LDA run on Al1 As1 Ga1 Sb1 (Pm, monoclinic) finished: energy of mixing from GaAlSb2 and GaAlAs2 in the R3m structure = 30.15 meV/atom